Computed values

TiSn2O4 [P42/mbc], gap: HSE06, wavelength: 589, thickness: 500
functional: r2SCAN with independent particles and HSE06's gap, where absorption reaches 1 per μm
remark: by direct transitions alone, 0.05 eV above the indirect gap
photon energy at which absorption reaches 1 per μm: 2.01 eV

ZrCoH3 [Cmcm]
functional: r2SCAN meta-GGA
bulk modulus: 149 GPa

CuMnGaSe<sub>3</sub> [Cm]
functional: r2SCAN meta-GGA
remark: without scattering by spins
lattice thermal conductivity along a at 300 K by the Boltzmann equation in r2SCAN: 5.04 W/(m K)
lattice thermal conductivity along b at 300 K by the Boltzmann equation in r2SCAN: 6.28 W/(m K)
lattice thermal conductivity along c at 300 K by the Boltzmann equation in r2SCAN: 5.18 W/(m K)
mean lattice thermal conductivity with one isotope of each element at 300 K by the Boltzmann equation in r2SCAN: 5.60 W/(m K)
lattice thermal conductivity in its best direction at 300 K by the Boltzmann equation in r2SCAN: 6.28 W/(m K)

C14 YMg2 [P63/mmc]
functional: r2SCAN meta-GGA
density: 2.92 g/cm³
energy above competing phases: -6 meV/atom
cohesive energy: 2.62 eV/atom
states at Fermi level: 0.90 per eV per atom